GaLaTeSe (Pmc21) / HSE06 / theoretical band gap: 0.6 eV
L10 manganese aluminum / AM05 / magnetic moment: 1.1 μB per atom
ZnNiLaGe2 (I-4m2) / r2SCAN / density: 7.459 g/cm³ / mean distance to the nearest neighbour: 2.617 Å / lattice constant a: 4.186 Å / lattice constant c: 10.37 Å / mean distance from the Ni site to its 4 nearest neighbours: 2.464 Å
ordered K2NaAs0.5Sb0.5 (P-6m2) / SevenNet-l3i5 (machine-learned potential) / lowest optical phonon at the zone centre (negative if imaginary): 42.85 cm⁻¹
o-hafnium oxide (Pca21), uniaxial strain ∥ [001]: -1.5% / r²SCAN0 / theoretical band gap: 7.2 eV; vs observed: unstrained HfO2 (phase not stated): band gap 5.8 eV
NiRhMo (P63/mmc) / HSE06 (remark: doubtful; without LO-TO splitting) / highest zone-center phonon: 261 cm⁻¹
Sb4AlNAs4 (I-4), -0.5% uniaxial strain along [110] / PET-OMAD-S (machine-learned potential) (remark: doubtful: the cells may differ in a second way, such as a distortion that only some of them made, so their differences needn't come from the stated change) / energy relative to the unstrained cell: -0.020 meV/atom / uniaxial stress, positive in tension: -0.077 GPa
PdTa2 (I4/mcm) / PBEsol / density of states within about 0.2 eV of the Fermi level: 0.963 states/eV per atom / shear modulus (Hill average): 70.22 GPa / Young's modulus (Hill average): 191.1 GPa / elastic constant C11: 308.4 GPa / elastic constant C12: 232.1 GPa / elastic constant C13: 138.4 GPa
SnTi3C (Pm-3m) / r2SCAN / formation energy: -0.7 eV per atom
Ga4Ni4ScMgLa2 (C2/m) / PET-OMat-S (machine-learned potential) / bulk modulus: 82 GPa
zinc-blende Si0.5Ge0.5, (111)-plane biaxial strain: +3.6% / WC / energy relative to the unstrained cell: 30.74 meV/atom / mean in-plane stress, positive in tension: 5.964 GPa
AuAlOSe (Cmme) / MACE-MPA-0 (machine-learned potential) / volume: 16 Å³ per atom
Cs2TaNbO6 (R3m) / LDA / theoretical band gap: 2.7 eV
Al5PN2Sb2 (Imm2) / PET-OMat-S (machine-learned potential) / volume: 19 Å³ per atom
AlInAgZr (Pmmm) / PBEsol / bulk modulus: 109 GPa
Cd3BaTe4 (P4/mmm) / vdW-DF-cx (remark: doubtful: it includes the strain energy of another functional's geometry) / formation energy: -0.5 eV per atom